At the r²SCAN+rVV10 level, W4LiSi9P15 (P-3m1) shows a mass per unit volume of 4.48 g/cm^3, a formation energy ΔEcp relative to the most competing phases of 37 meV/atom and a cohesive energy per atom of 4.83 eV per atom.

According to r2SCAN, ZrCs2Te3O12 (R-3m) has a mass per unit volume of 5.56 g/cm^3, a formation energy ΔEcp relative to the most competing phases of -101 meV/atom and a cohesive energy per atom of 4.45 eV per atom.

According to r2SCAN, Ti24Ga6Ge6O (P-62m) (no spin) has a mass per unit volume of 5.81 g/cm^3, a cohesive energy per atom of 4.81 eV per atom and a D(EF) of 0.599 per eV per atom.

At the r2SCAN level, trigonal strontium digermanide shows a mass per unit volume of 5.08 g/cm^3, a formation energy ΔEcp relative to the most competing phases of -46 meV/atom, a cohesive energy per atom of 3.76 eV per atom and a D(EF) of 0.09 per eV per atom.

According to r2SCAN, Ni7Lu3B2 (P63/mmc) has a mass per unit volume of 10.54 g/cm^3, a formation energy ΔEcp relative to the most competing phases of -29 meV/atom, a cohesive energy per atom of 5.37 eV per atom and a D(EF) of 0.45 per eV per atom.

At the r²SCAN+rVV10 level, LiAg7Hg3Sn4TcTe8Se8 (P1) shows a mass per unit volume of 6.22 g/cm^3, a formation energy ΔEcp relative to the most competing phases of 126 meV/atom and a cohesive energy per atom of 2.95 eV per atom.

According to r2SCAN, Zn3Pt5 (Cmmm) has a mass per unit volume of 16.76 g/cm^3, a formation energy ΔEcp relative to the most competing phases of 1 meV/atom, a cohesive energy per atom of 4.60 eV per atom and a D(EF) of 0.52 per eV per atom.

According to r²SCAN+rVV10, carbon (Immm) has a mass per unit volume of 1.95 g/cm^3, a formation energy ΔEcp relative to the most competing phases of 426 meV/atom and a cohesive energy per atom of 7.28 eV per atom. Experimentally, C (Immm) has a density of 2.25 g/cm³ (3D-polymerized body-centred orthorhombic, phase C, polycrystal, quenched from 13 GPa, 670 K, direct density measurement). Experimentally, C (diamond, Fd-3m) has a cohesive energy of 170.9 kcal/mol (heat of sublimation).

According to r²SCAN+rVV10, BiMgK (P4/nmm) has a mass per unit volume of 4.57 g/cm^3, a formation energy ΔEcp relative to the most competing phases of -153 meV/atom and a cohesive energy per atom of 2.38 eV per atom.

According to r2SCAN, Y6Ge17 (P63/mcm) has a mass per unit volume of 5.77 g/cm^3, a formation energy ΔEcp relative to the most competing phases of 123 meV/atom, a cohesive energy per atom of 4.36 eV per atom and a D(EF) of 0.20 per eV per atom.

At the r2SCAN level, AcCs2F5 (Pnma) shows a mass per unit volume of 5.38 g/cm^3, a formation energy ΔEcp relative to the most competing phases of 15 meV/atom and a cohesive energy per atom of 4.88 eV per atom.

According to r2SCAN, Ga16As15N (I-43m) has a mass per unit volume of 5.35 g/cm^3 and a cohesive energy per atom of 3.33 eV per atom.